Calculated properties

| Crystal | Space group | Functional | Incompressibility [GPa] |
|---|---|---|---|
| Nb3Ga2 | P4/mbm | r2SCAN meta-GGA | 179 |
| LiB3 | P6/mmm | r2SCAN meta-GGA | 115 |
| YbAg5 | F-43m | r2SCAN meta-GGA | 82 |
| YNi4P2 | P42/mnm | r2SCAN meta-GGA | 182 |